Calculated properties

As₄Se₃SBr₄ [Cm] by DD-r²SCANH -> calculated band gap 2.0 eV
(101̄1)-oriented AgPd₂Y₄ surface [R3̄m], 12.6 Å thin film by HISS -> calculated band gap 0.0 eV
Ga₂ZnV, (100)-oriented film, approx. thickness 9 Å, Nb instead of the outermost V by DFT-HSE06 -> calculated band gap 0.0 eV
(100)-oriented InCo₂Hf₂ surface [P4/mbm], 10.6 Å thin film by DFT-HSE06 -> calculated band gap 0.0 eV